MoPt, (001) film, about 10 Å thick ({10-10} on the underlying hexagonal axes) by LDA → density of states within about 0.2 eV of the Fermi energy 0.938 states/eV per atom
VS2 in P42/mnm, (100) surface, 8.5 Å film by PBEsol → density of states within about 0.2 eV of the Fermi energy 0.923 states/eV per atom